We ran HSE06 on orthorhombic Co2Al2SiGe (Imma) (remark: doubtful: the cells may be in different spin or electronic states, so their differences needn't come from the stated change) and found that its enthalpy of mixing ΔH_mix from the P4/nmm end members CoAlGe and CoAlSi is -26.48 meV per atom.